DFT results

Ag2ReMoO6 (space group R-3)
functional: rSCAN
density of states within about 0.2 eV of the Fermi energy: 0.287 states/eV per atom

LiAu3 (space group Pm-3m)
functional: DFT-LDA
remark: doubtful
density of states within about 0.2 eV of the Fermi energy: 0.238 states/eV per atom

ordered Hf0.25Ti0.75Si0.5Ge0.5 (space group Pm)
functional: GGA-PBEsol
density of states within about 0.2 eV of the Fermi energy: 0.297 states/eV per atom

AuGa3 (space group Amm2)
functional: GGA-PBE
density of states within about 0.2 eV of the Fermi energy: 0.349 states/eV per atom